Calculated properties

r²SCAN predicts that orthorhombic Y3ScIn2N6 (Pmmm, orthorhombic) has a polycrystalline transverse sound velocity of 4.214 km/s and a Debye temperature from elastic constants of 584.0 K.
r²SCAN predicts that orthorhombic Zr3Pt3Al2Ga (Amm2, orthorhombic) (remark: doubtful: it relaxed to a cell whose proportions differ from the given one's by over 8%) has a volume per atom of 17.7 Å^3/atom.
r2SCAN+SOC predicts that a neutral gallium-on-zinc antisite (Ga_Zn) (next to 2 Ga and 1 Zn) in monoclinic Ba3Zn4Ga2 (C2/m, monoclinic) (27-atom host supercell) has a near-Fermi-level density of states (DOS, window half-width ≈ 0.4 eV) of 0.805 states/eV per atom.
HSE predicts that a (11-20)-oriented film of La2NiCuO6 (ca. 11 Å thick, outermost oxygen exchanged for sulfur) has a near-Fermi-level density of states (DOS, window half-width ≈ 0.2 eV) of 0.131 states/eV per atom.
v2-sregTM predicts that the (11-20) surface of YFeGe2 (R-3m) (8.0 Å film) (remark: not the ground state; doubtful) has a vacuum work function of 4.12 eV.
DSH gives monoclinic ordered HfSn0.5Ge0.5O4 (Pm, monoclinic) a computed largest gap near E_F of 5.198 eV and a computed energy gap between occupied and unoccupied states of 5.198 eV.
HSE gives TlSbTe2 (C2/m) a computed bandgap energy of 0.49 eV.
r²SCAN gives the orthorhombic NbVSi(001) surface (Pnma, orthorhombic) (3.9 Å thin film) a near-Fermi-level density of states (DOS, window half-width ≈ 0.2 eV) of 0.799 states/eV per atom.